First-principles data

When perovskite SrTiO3 ((001) film clamped to the lattice of CaRuO3, space group I4cm) is calculated with r²SCAN+rVV10 (remark: not checked against measurements), the effective coordination number of Ti is 5.7, the largest displacement of Ti from its ideal site is 0.11 Å and the largest displacement of O from its ideal site is 0.23 Å.
When rutile-structured TiO2 with 1 magnesium substituted for titanium and 1 missing oxygen atom per 8 formula units (most energetically favorable configuration examined, (110) film epitaxially constrained to the MoO2 lattice, symmetry P1) is calculated with r²SCAN+rVV10 (remark: not checked against measurements; for one orientation of the dopants), the effective coordination number of Ti is 5, the largest displacement of Ti from its ideal site is 0.43 Å and the largest displacement of O from its ideal site is 0.17 Å.
When Ti-doped antipolar orthorhombic Pbca Hf0.5Zr0.5O2 with 18.8% of the cation sites occupied by Ti (fully relaxed, single Hf13Zr13Ti6O64 SQS) is calculated with r²SCAN+rVV10, the effective coordination number of Ti is 6.5, the mean bond length of Ti is 2.040 Å, the effective coordination number of Hf is 6.8, the mean bond length of Hf is 2.128 Å, the effective coordination number of Zr is 6.8 and the mean bond length of Zr is 2.139 Å.
We ran r²SCAN+rVV10 on polar orthorhombic (Pca21) HfO2 with Ti on 6.25% of the cation sites ((111) film at 0% biaxial strain, one quasi-random Hf30Ti2O64 cell) and found that its effective coordination number of Ti is 6.0, its mean bond length of Ti is 2.022 Å, its effective coordination number of Hf is 6.8, its mean bond length of Hf is 2.129 Å, its effective coordination number of O is 3.4 and its mean bond length of O is 2.120 Å.
We ran r²SCAN+rVV10 on rutile-structured TiO2 with 2 aluminum substituted for titanium and 1 missing oxygen atom per 16 formula units (lowest arrangement found, (101) film at 0% biaxial strain, space group Fmm2) (remark: not checked against measurements; functionals give different space groups; for one orientation of the dopants) and found that its effective coordination number of Ti is 5.6, its largest displacement of Ti from its ideal site is 0.39 Å and its largest displacement of O from its ideal site is 0.18 Å.
We ran r²SCAN+rVV10 on Ti-doped tetragonal ZrO2 (P42/nmc) with 6.25% of the cation sites substituted (ε_xx = ε_yy = -1% referred to the polar phase's (111) plane, this phase's own lowest-energy orientation, one SQS realization, Zr30Ti2O64) and found that its effective coordination number of Ti is 4.2, its mean bond length of Ti is 1.891 Å, its effective coordination number of Zr is 6.5, its mean bond length of Zr is 2.144 Å, its effective coordination number of O is 3.1 and its mean bond length of O is 2.125 Å.
We ran r²SCAN+rVV10 on Ti-doped m-HfO2 (P21/c), 12.5 cat% Ti (ε_xx = ε_yy = +2% referred to the polar phase's (001) plane, this phase's own lowest-energy orientation, one SQS realization, Hf28Ti4O64) and found that its effective coordination number of Ti is 5.8, its mean bond length of Ti is 2.008 Å, its effective coordination number of Hf is 6.7, its mean bond length of Hf is 2.119 Å, its effective coordination number of O is 3.4 and its mean bond length of O is 2.106 Å.
When Sr4Ti3O10 (Ruddlesden-Popper) ((001) film clamped to the lattice of SrMoO3, space group Aea2) is calculated with r²SCAN+rVV10 (remark: not checked against measurements; its symmetry isn't settled), the effective coordination number of Ti is 5.8, the largest displacement of Ti from its ideal site is 0.12 Å and the largest displacement of O from its ideal site is 0.06 Å.
We ran r²SCAN+rVV10 on tetragonal (P42/nmc) HfO2 with Ti on 12.5% of the cation sites (stress-free, one quasi-random Hf28Ti4O64 cell) (remark: the tetragonal cell is distorted, and is tetragonal only on average; the atoms moved further after the cell was relaxed, which leaves some stress) and found that its effective coordination number of Ti is 4.8, its mean bond length of Ti is 1.911 Å, its effective coordination number of Hf is 6.4, its mean bond length of Hf is 2.122 Å, its effective coordination number of O is 3.1 and its mean bond length of O is 2.090 Å.
When perovskite CaTiO3 with 1 Sc for Ti and 1 Ta for Ti in 8 formula units (lowest arrangement found, stress-free, space group P1) is calculated with r²SCAN+rVV10 (remark: not checked against measurements), the effective coordination number of Ti is 5.8, the largest displacement of Ti from its ideal site is 0.09 Å, the mean bond length of Ta is 1.974 Å, the shortest bond of Ta is 1.942 Å, the effective coordination number of Ta is 6 and the largest displacement of Ta from its ideal site is 0.01 Å.
We ran r²SCAN+rVV10 on rutile-structured TiO2 with 2 aluminum substituted for titanium and 1 missing oxygen atom per 8 formula units (most stable candidate in the search, -1% biaxially strained (101) layer with P1 symmetry) (remark: not checked against measurements) and found that its effective coordination number of Ti is 5.4, its largest displacement of Ti from its ideal site is 0.43 Å and its largest displacement of O from its ideal site is 0.28 Å.
When Ti-doped m-Hf0.5Zr0.5O2 (P21/c), 6.25 cat% Ti (ε_xx = ε_yy = -2% referred to the polar phase's (111) plane, this phase's own lowest-energy orientation, one SQS realization, Hf15Zr15Ti2O64) is calculated with r²SCAN+rVV10 (remark: the monoclinic phase is strongly distorted), the effective coordination number of Ti is 5.2, the mean bond length of Ti is 1.952 Å, the effective coordination number of Hf is 6.4, the mean bond length of Hf is 2.110 Å, the effective coordination number of Zr is 6.3 and the mean bond length of Zr is 2.117 Å.
When a superlattice of alternating (001) layers of perovskite SrTiO3 and SrSnO3 (alternating 1 and 1 cation planes, zero stress, space group P1) is calculated with r²SCAN+rVV10 (remark: not checked against measurements; its symmetry isn't settled), the effective coordination number of Ti is 5.8, the largest displacement of Ti from its ideal site is 0.08 Å, the mean bond length of Sn is 2.041 Å, the shortest bond of Sn is 2.028 Å, the effective coordination number of Sn is 6 and the largest displacement of Sn from its ideal site is 0.02 Å.
We ran r²SCAN+rVV10 on rutile TiO2 codoped with 2 Zn_Ti and 4 Ta_Ti per 12 f.u. (lowest arrangement found, stress-free, space group Cmm2) (remark: not checked against measurements) and found that its effective coordination number of Ti is 5.5, its largest displacement of Ti from its ideal site is 0.15 Å, its mean bond length of Zn is 2.093 Å, its shortest bond of Zn is 2.058 Å, its effective coordination number of Zn is 6 and its largest displacement of Zn from its ideal site is 0.03 Å.
We ran r²SCAN+rVV10 on a (100) superlattice of rutile TiO2 and ZrO2 (1 and 1 cation planes in turn, stress-free, space group Cmc21) (remark: not checked against measurements) and found that its effective coordination number of Ti is 4.9, its largest displacement of Ti from its ideal site is 0.24 Å and its largest displacement of O from its ideal site is 0.08 Å.
We ran r²SCAN+rVV10 on Sr5Ti4O13 (Ruddlesden-Popper) ((001) film at -2% biaxial strain, space group Ccce) (remark: not checked against measurements) and found that its effective coordination number of Ti is 5.9, its largest displacement of Ti from its ideal site is 0.05 Å and its largest displacement of O from its ideal site is 0.24 Å.